DFT results

crystal & symmetry & case & functional & near-Fermi-level density of states (DOS, window half-width ≈ 0.4 eV) [states/eV per atom] \\
\hline
ZrIrSn & P6̄2c & substitutional indium on the tin site (InSn), 1/12 substitution & r2SCAN+SOC & 0.342 \\
Ca2Au3InAl4 & P-4m2 & - & rMS-RPBEl & 0.412 \\